Calculated properties

Compound; System; Method; Remark; Axial hyperfine parameter b of ⁹¹Zr (defined by A∥ = a + 2b) [MHz]
m-ZrO₂; Cl–vacancy defect pair (Cl(O)–V(O)), charge 0, spin 1/2, on the O site with 3 Zr at a mean 2.09 Å and the O site with 3 Zr at a mean 2.09 Å, about C1 symmetry, nucleus: Zr with 7 O at 2.07 to 2.27 Å, 3.09 Å from the atom with the most spin; r²SCAN on HSE06 geometries; "hardly checked against measurements for such a metal; the orbital term is left out, and may be large; the isotropic part lacks core polarization; in a test radical the isotropic part was over 25% off the all-electron value"; -6.99